Calculated properties

HSE06 gives ScCuSSe (C2/m) an energy of formation of -1.43 eV per atom.
LAK gives ordered Ga0.5Al1.5AsBi (P3m1) (remark: doubtful: it includes the strain energy of another functional's geometry) an energy of formation of -0.14 eV per atom.
MS1 gives Al3Pd5 (Cmmm) (remark: doubtful: it includes the strain energy of another functional's geometry) an energy of formation of -0.90 eV per atom.
MS-B86bl predicts that CrBaF6 (R-3) (remark: doubtful: it includes the strain energy of another functional's geometry) has an energy of formation of -2.91 eV per atom.
r²SCAN+D3(BJ) gives ReZrS4 (Cm) an energy of formation of -1.16 eV per atom.
LDA gives ordered Hf0.5Zr2.5Rh2Cu (I4mm) (remark: doubtful: it includes the strain energy of another functional's geometry) an energy of formation of -0.54 eV per atom.
LDA gives Ni2RhTi (I4/mmm) an energy of formation of -0.49 eV per atom.
PBEsol gives Li2GaAlSe4 (I-42m) an energy of formation of -0.95 eV per atom.
RPA@r²SCAN gives AuCaB (P-6m2) an energy of formation of -0.05 eV per atom.
r²SCAN+rVV10 gives ZnAg2SiTe4 (I-42m) an energy of formation of -0.16 eV per atom.
HSE06 gives AlCd2AgSe4 (I-42m) an energy of formation of -0.77 eV per atom.
HSE06 predicts that ZrBaSb2O8 (P-3m1) has an energy of formation of -2.07 eV per atom.